Calculated properties

| Crystal | Space group | Functional | G_VRH [GPa] | E_VRH [GPa] | c11 [GPa] | c12 [GPa] | c13 [GPa] | c33 [GPa] |
|---|---|---|---|---|---|---|---|---|
| ZrIr2Ni | P4/mmm | PET-OMat-S (machine-learned potential) | 121.2 | 310.9 | 359.0 | 170.6 | 184.0 | 343.9 |